DFT results

According to r²SCAN, LuInO3 (Pnma) has a volume of 12.6 Å³/atom.
According to r²SCAN, Sc2Pt2In (C2/c) has a formation energy of -1.04 eV/atom.
At the r2SCAN+U level, NiPdPt2O6 (Immm) shows a formation energy of -0.77 eV/atom.
According to r²SCAN, Cu3K3Sb2 (R-3m) has a volume of 28.1 Å³/atom.
At the HSE level, B2O3 (boron oxide) (P32) shows a magnetic moment of 0.00 μB/atom.
Experimentally, Fe2O3 (phase not stated) has a saturation moment per atom of 0.48 μB (saturation moment at 0 K, printed per Fe atom, ferromagnetic form). According to r2SCAN+U, Fe2O3 (ferric oxide) (Cc) has a magnetic moment of 0.00 μB/atom.
According to r2SCANh, Hf5Lu2O13 (P1) has a formation energy of -3.85 eV/atom.
According to r²SCAN, RuPd2Be3 (P4/mmm) has a bulk modulus of 197 GPa.